Crystal & Space group & Theory & Formation energy from the elements [eV/atom] \\
\hline
TaNb$_{5}$S$_{6}$ & P$\bar{3}$1m & PET-OMat-S (machine-learned potential) & -0.87 \\